CaZn2In (space group Pmma), (100) surface, ending in half a plane of Zn over CaZnIn by DFT (r2SCAN) => Zn surface-atom displacement along the outward normal, referenced to the slab center -0.22 Å
HfGeTe₄ (space group Cmc2₁), neutral V_Te, 4a site (0, 0.48, 0.47), Te-rich conditions by r2SCAN+rVV10 => unrelaxed defect formation energy 1.23 eV, total moment difference (final − initial) 0.0 Bohr magnetons
C₆H₅Cl₂NaO₄S (space group P2₁/c), V_C, Wyckoff position 4e at (0.42, 0.07, 0.75), chemical potentials fixed by the host's decomposition products by r2SCAN+rVV10 with HSE06 band edges (remark: further charges may be stable) => ΔEf(q = +1) with the Fermi energy at the VBM 0.24 eV, ΔEf(q = 0) with the Fermi energy at the VBM 0.62 eV
monoclinic hafnia, In_Hf–Zr_Hf center by hybrid DFT (HSE06) => (1+/0) defect level above the top of the valence band 0.31 eV, donor ionization energy (1+/0) 5.38 eV, acceptor ionization energy (0/1−) 0.56 eV, (0/1−) defect level below the bottom of the conduction band 5.13 eV